Calculated properties

Formula & System & Method & Remark & Result \\
\hline
gaseous CH3Cl & name: chloromethane & PBE0-D3(BJ)//ωB97X-D3(BJ) & not checked against measurements & adiabatic EA with the anion optimized to a complex of weakly interacting fragments 0.15 eV; anion VDE (anion is a weakly bound complex of fragments) 3.70 eV \\
gaseous CH2ClCH2 & - & ωB97M-V//ωB97X-D3(BJ) & not checked against measurements & adiabatic EA with the anion optimized to a complex of weakly interacting fragments 2.95 eV \\